Calculated properties

reaction MoO2(acac)2* → MoO2(acac)* + acac* on Mo(110) precovered with 1.1 acac per nm², 1.75 nm² cell, acac: acetylacetonate by harmonic transition-state theory on r2SCAN+rVV10//rev-vdW-DF2 (remark: the same calculation in rev-vdW-DF2 missed its lab check on clean surfaces' barriers; the barrier may be far too high, as the path may not begin at the reactant's lowest pose; the search may have missed a lower arrangement of the layer; may be too fast, as any rise to the separated fragments isn't counted) → log10 γ (reaction probability per gas-phase collision with the surface, no blocking by the layer, 300 °C) 0.0
N2H4* → 2 NH2* on NH-precovered Rh(211) (9.4 NH/nm²), 1.07 nm² cell by harmonic transition-state theory on optB88-vdW//rev-vdW-DF2 (remark: the same calculation in rev-vdW-DF2 missed its lab check on clean surfaces' barriers; the barrier may be too high, as the path starts above the reactants' lowest state; the layer rearranges into a higher form than its reference, and a lower one may exist; any barrier to entering the layer is left out) → log10 γ (reaction probability per gas-phase collision with the surface, no blocking by the layer, 300 °C) -4.8
decomposition of Rh(CH2CHCH2)(CO)2* to Rh(CH2CHCH2)(CO)* + CO* on C2H5-covered Al/Rh-terminated RhAl(110) at 4.0 C2H5/nm², 1.01 nm² cell by harmonic transition-state theory on RPBE//rev-vdW-DF2 (remark: may be too fast, as any rise to the separated fragments isn't counted) → log10 γ (reaction probability per gas-phase collision with the surface, no blocking by the layer, 300 °C) -10.2
the reaction NH3* → NH2* + H* on Ru(0001) precovered with 9.8 CO per nm², 1.02 nm² cell by harmonic transition-state theory on r2SCAN+rVV10//rev-vdW-DF2 (remark: the same calculation in rev-vdW-DF2 missed its lab check on clean surfaces' barriers; any barrier to entering the layer is left out) → log10 γ (reaction probability per gas-phase collision with the surface, no blocking by the layer, 300 °C) -2.0
the reaction Ir(MeCp)(chd)* → Ir(MeCp)* + chd* on Ir(211) precovered with 5.5 H per nm², 1.82 nm² cell, chd: 1,3-cyclohexadiene by harmonic transition-state theory on r2SCAN+rVV10//rev-vdW-DF2 (remark: the same calculation in rev-vdW-DF2 missed its lab check on clean surfaces' barriers; may be too fast, as any rise to the separated fragments isn't counted) → log10 γ (reaction probability per gas-phase collision with the surface, no blocking by the layer, 300 °C) 0.0
the reaction SiH4* → SiH3* + H* on Si-terminated TaSi2(10-12) precovered with 6.5 I per nm², 1.53 nm² cell by harmonic transition-state theory on rev-vdW-DF2 (remark: this method missed its lab check on clean surfaces' barriers; the barrier may be far too high, as the path may not begin at the reactant's lowest pose; the surface itself rearranges; the layer rearranges into a higher form than its reference, and a lower one may exist; the search may have missed a lower arrangement of the layer; getting through the layer probably has a higher barrier) → log10 γ (reaction probability per gas-phase collision with the surface, no blocking by the layer, 300 °C) -10.4
reaction RhCl(CO)2* → Rh(CO)2* + Cl* on Si-terminated MnP-type RhSi(011) (axes b < a < c) precovered with 20.2 Rh per nm², 1.58 nm² cell by harmonic transition-state theory on optB88-vdW//rev-vdW-DF2 (remark: the same calculation in rev-vdW-DF2 missed its lab check on clean surfaces' barriers; the surface itself rearranges; may be too fast, as any rise to the separated fragments isn't counted) → log10 of the reaction probability per incident gas molecule at 300 °C 0.0
the reaction Sc(N(CH3)2)3* → Sc(N(CH3)2)2* + N(CH3)2* on Al/Sc-terminated Al3Sc(111) precovered with 15.3 Al per nm², 2.03 nm² cell by harmonic transition-state theory on RPBE//rev-vdW-DF2 (remark: the surface itself rearranges; only an estimate, as no saddle converged; may be too fast, as any rise to the separated fragments isn't counted) → log10 of the reaction probability per incident gas molecule at 300 °C 0.0
the reaction SiH2I2* → SiHI2* + H* on Si-terminated C54-TiSi2(111) precovered with 3.9 (Cp) per nm², 1.82 nm² cell by harmonic transition-state theory on r2SCAN+rVV10//rev-vdW-DF2 (remark: the same calculation in rev-vdW-DF2 missed its lab check on clean surfaces' barriers; the layer has a lower arrangement that the search missed; the layer rearranges into a higher form than its reference, and a lower one may exist; any barrier to entering the layer is left out; only an estimate, as no saddle converged) → log10 γ (reaction probability per gas-phase collision with the surface, no blocking by the layer, 300 °C) -10.4
reaction Ni(CH2CHCH2)(Cp)* → Ni(CH2CCH2)(Cp)* + H* on Si-terminated NiSi2(111) precovered with 2.6 N(CH3)2 per nm², 1.15 nm² cell by harmonic transition-state theory on RPBE//rev-vdW-DF2 (remark: may be too fast, as any rise to the separated fragments isn't counted) → log10 γ (reaction probability per gas-phase collision with the surface, no blocking by the layer, 300 °C) -25.0
SiH3N(CH3)2(ads) → SiH2N(CH3)2(ads) + H(ads) on Si-terminated tetragonal MoSi2(112), C6H6-precovered at 1.8 nm⁻², 1.65 nm² cell by harmonic transition-state theory on optB88-vdW//rev-vdW-DF2 (remark: the same calculation in rev-vdW-DF2 missed its lab check on clean surfaces' barriers; the barrier may be too high, as the path starts above the reactants' lowest state; any barrier to entering the layer is left out; may be too fast, as any rise to the separated fragments isn't counted) → log10 γ (reaction probability per gas-phase collision with the surface, no blocking by the layer, 300 °C) -3.4
the reaction Al(EtCp)(CH3)2* → Al(EtCp)(CH3)* + CH3* on Al-terminated NiAl(100) by harmonic transition-state theory on optB88-vdW//rev-vdW-DF2 (remark: the same calculation in rev-vdW-DF2 missed its lab check on barriers) → log10 of the reaction probability per incident gas molecule at 300 °C 0.0
reaction Si3H8* → SiH3SiHSiH3* + H* on Ni-terminated δ-Ni2Si(100) (axes b < a < c) precovered with 5.7 CO per nm², 1.05 nm² cell by harmonic transition-state theory on rev-vdW-DF2 (remark: this method missed its lab check on clean surfaces' barriers) → log10 γ (reaction probability per gas-phase collision with the surface, no blocking by the layer, 300 °C) 0.0
reaction Cu(P(CH3)3)(Cp)* → Cu(cyclo[CCHCHCHCH])(P(CH3)3)* + H* on Al-terminated θ-CuAl2(001) precovered with 6.6 CH3 per nm², 1.83 nm² cell by harmonic transition-state theory on RPBE//rev-vdW-DF2 (remark: the layer rearranges into a higher form than its reference, and a lower one may exist; may be too fast, as any rise to the separated fragments isn't counted) → log10 γ (reaction probability per gas-phase collision with the surface, no blocking by the layer, 300 °C) -31.0
reaction AlH3(N(CH3)3)* → AlH2(N(CH3)3)* + H* on Al/Ir-terminated IrAl(110) precovered with 2.9 CH2CHCH2 per nm², 1.02 nm² cell by harmonic transition-state theory on rev-vdW-DF2 (remark: this method missed its lab check on clean surfaces' barriers; only an estimate, as no saddle converged; may be too fast, as any rise to the separated fragments isn't counted) → log10 γ (reaction probability per gas-phase collision with the surface, no blocking by the layer, 300 °C) 0.0
reaction Co(acac)3* → Co(acac)2* + acac* on Co/Si-terminated CoSi(100) precovered with 14.1 Si per nm², 1.56 nm² cell, acac: acetylacetonate by harmonic transition-state theory on rev-vdW-DF2 (remark: this method missed its lab check on clean surfaces' barriers; may be too fast, as any rise to the separated fragments isn't counted) → log10 of the reaction probability per incident gas molecule at 300 °C -1.1
the reaction SiH2I2* → SiHI2* + H* on Ni/Si-terminated NiSi(111) precovered with 2.6 PF3 per nm², 1.16 nm² cell by harmonic transition-state theory on rev-vdW-DF2 (remark: this method missed its lab check on clean surfaces' barriers; the barrier may be too high, as the path starts above the reactants' lowest state; the layer rearranges into a higher form than its reference, and a lower one may exist; any barrier to entering the layer is left out) → log10 γ (reaction probability per gas-phase collision with the surface, no blocking by the layer, 300 °C) -6.0
Si3H8(ads) → SiH3SiH2SiH2(ads) + H(ads) on Si-terminated IrSi(011), axes b < a < c, at an Cl precoverage of 8.9 nm⁻², 1.57 nm² cell by harmonic transition-state theory on r2SCAN+rVV10//rev-vdW-DF2 (remark: the same calculation in rev-vdW-DF2 missed its lab check on clean surfaces' barriers; the saddle has no imaginary mode on a rigid slab; any barrier to entering the layer is left out; DFT didn't follow the whole path) → log10 γ (reaction probability per gas-phase collision with the surface, no blocking by the layer, 300 °C) -5.2
reaction Si3H8* → SiH3SiH2* + SiH3* on Ru/Si-terminated CsCl-type RuSi(110) precovered with 3.1 PF3 per nm², 0.97 nm² cell by harmonic transition-state theory on RPBE//rev-vdW-DF2 (remark: the saddle has no imaginary mode on a rigid slab; the barrier may be too low, as DFT didn't follow the whole path) → log10 γ (reaction probability per gas-phase collision with the surface, no blocking by the layer, 300 °C) -13.7
the reaction Al(C2H5)2(EtCp)* → Al(C2H5)(EtCp)* + C2H5* on Al/Ru-terminated RuAl(110) by harmonic transition-state theory on optB88-vdW//rev-vdW-DF2 (remark: the same calculation in rev-vdW-DF2 missed its lab check on barriers) → log10 of the reaction probability per incident gas molecule at 300 °C 0.0